DFT results

According to ωB97X-D3(BJ), gaseous AsMe2(SMe)⁻ (doublet, anion of: (methanethiolato)dimethylarsine) (remark: the ion is at best metastable) has a ZPVE of 3.024 eV.

According to ωB97X-D3(BJ), gaseous Ni(C2Me2)(CO)3 (name: (2-butyne)tricarbonylnickel) has a ZPVE of 3.002 eV.

According to ωB97X-D3(BJ), gaseous C2H3⁺ (singlet, cation of: vinyl radical) has a ZPVE of 0.952 eV, a lowest harmonic vibrational frequency of 272 1/cm and a maximum harmonic wavenumber ν̃_max of 3297 1/cm.

According to ωB97X-D3(BJ), gaseous AuMe2(PMe3) (name: dimethyl(trimethylphosphine)gold) has a ZPVE of 5.068 eV.

At the ωB97X-D3(BJ) level, gaseous GaMe2(NiPr2) (name: (diisopropylamido)dimethylgallium) shows a ZPVE of 7.307 eV.

According to ωB97X-D3(BJ), gaseous SbCl2(SMe) (name: dichloro(methanethiolato)antimony) has a ZPVE of 1.147 eV, a lowest harmonic vibrational frequency of 64 1/cm and a maximum harmonic wavenumber ν̃_max of 3194 1/cm.

According to ωB97X-D3(BJ), gaseous GaF2Cl⁻ (doublet, anion of: chlorodifluorogallium) has a ZPVE of 0.121 eV.

According to ωB97X-D3(BJ), gaseous ZrHCl3⁺ (doublet, rearranged, cation of: trichlorohydridozirconium) has a ZPVE of 0.299 eV, a lowest harmonic vibrational frequency of 42 1/cm and a maximum harmonic wavenumber ν̃_max of 2897 1/cm.

According to ωB97X-D3(BJ), gaseous ZrCpMe3 (name: (cyclopentadienyl)trimethylzirconium) has a ZPVE of 5.101 eV.

At the ωB97X-D3(BJ) level, gaseous SiMe(NHMe)⁺ (doublet, cation of: methyl(methylamido)silicon) shows a ZPVE of 2.511 eV.

At the ωB97X-D3(BJ) level, gaseous IrF3(NH2) (name: amidotrifluoroiridium) shows a ZPVE of 0.894 eV, a lowest harmonic vibrational frequency of 155 1/cm and a maximum harmonic wavenumber ν̃_max of 3687 1/cm.

At the ωB97X-D3(BJ) level, gaseous SiS2⁺ (doublet, cation of: silicon disulfide) shows a ZPVE of 0.083 eV.

At the ωB97X-D3(BJ) level, gaseous PhSH (name: benzenethiol) shows a ZPVE of 2.744 eV.

According to ωB97X-D3(BJ), gaseous ZrCl(OEt) (name: chloro(ethoxo)zirconium) (remark: a ground state's spin is unsure) has a ZPVE of 1.942 eV.

At the ωB97X-D3(BJ) level, gaseous YO⁺ (singlet, cation of: yttrium monoxide) shows a ZPVE of 0.061 eV and a vibrational constant ω_e of 978 1/cm.

According to ωB97X-D3(BJ), gaseous Mo(iPrCp)2H⁻ (singlet, anion of: hydridobis(isopropylcyclopentadienyl)molybdenum) has a ZPVE of 9.377 eV.

At the ωB97X-D3(BJ) level, gaseous FeF(CO)⁺ (quintet, cation of: carbonylfluoroiron) shows a ZPVE of 0.253 eV, a lowest harmonic vibrational frequency of 42 1/cm and a maximum harmonic wavenumber ν̃_max of 2383 1/cm.

According to ωB97X-D3(BJ), gaseous Ti(vinyl)4⁺ (doublet, rearranged, cation of: tetravinyltitanium) has a ZPVE of 4.646 eV.

According to ωB97X-D3(BJ), gaseous ZrMeF (name: fluoro(methyl)zirconium) (remark: a ground state's spin is unsure) has a ZPVE of 0.952 eV, a lowest harmonic vibrational frequency of 112 1/cm and a maximum harmonic wavenumber ν̃_max of 3122 1/cm.

According to ωB97X-D3(BJ), gaseous TaMeCl3 (name: trichloro(methyl)tantalum) has a ZPVE of 1.051 eV, a lowest harmonic vibrational frequency of 78 1/cm and a maximum harmonic wavenumber ν̃_max of 3124 1/cm.

According to ωB97X-D3(BJ), gaseous Co(OH)2⁻ (triplet, anion of: dihydroxocobalt) has a ZPVE of 0.658 eV, a lowest harmonic vibrational frequency of 152 1/cm and a maximum harmonic wavenumber ν̃_max of 3854 1/cm.

At the ωB97X-D3(BJ) level, gaseous GaMe2(OAc) (name: (acetato)dimethylgallium) shows a ZPVE of 3.377 eV.

At the ωB97X-D3(BJ) level, gaseous SiHCl2Br (name: bromodichlorosilane) shows a ZPVE of 0.378 eV, a lowest harmonic vibrational frequency of 144 1/cm and a maximum harmonic wavenumber ν̃_max of 2336 1/cm.

At the ωB97X-D3(BJ) level, gaseous Nb(O)Me⁺ (doublet, cation of: methyloxoniobium) shows a ZPVE of 1.009 eV, a lowest harmonic vibrational frequency of 120 1/cm and a maximum harmonic wavenumber ν̃_max of 3165 1/cm.

According to ωB97X-D3(BJ), gaseous B(OMe)2 (name: dimethoxoboron) has a ZPVE of 2.404 eV.

At the ωB97X-D3(BJ) level, gaseous CoEt(CO)3 (name: tricarbonyl(ethyl)cobalt) shows a ZPVE of 2.473 eV.

According to ωB97X-D3(BJ), gaseous Co(CO)(NO)(SMe2)⁻ (doublet, anion of: carbonyl(dimethyl sulfide)(nitrosyl)cobalt) has a ZPVE of 2.493 eV.

According to ωB97X-D3(BJ), gaseous Ir(hfac)(CO)2⁻ (doublet, anion of: dicarbonyl(hexafluoroacetylacetonato)iridium) has a ZPVE of 2.267 eV.

At the ωB97X-D3(BJ) level, gaseous HfO(OH)2 (name: dihydroxooxohafnium) shows a ZPVE of 0.770 eV, a lowest harmonic vibrational frequency of 88 1/cm and a maximum harmonic wavenumber ν̃_max of 3976 1/cm.

At the ωB97X-D3(BJ) level, gaseous Co(C2Me2)(CO)(NO) (name: (2-butyne)(carbonyl)(nitrosyl)cobalt) shows a ZPVE of 2.792 eV.

At the ωB97X-D3(BJ) level, gaseous CF2Cl (name: chlorodifluoromethyl radical) shows a ZPVE of 0.286 eV.

According to ωB97X-D3(BJ), gaseous CuCl(NCMe) (name: (acetonitrile)chlorocopper) has a ZPVE of 1.324 eV, a lowest harmonic vibrational frequency of 52 1/cm and a maximum harmonic wavenumber ν̃_max of 3177 1/cm.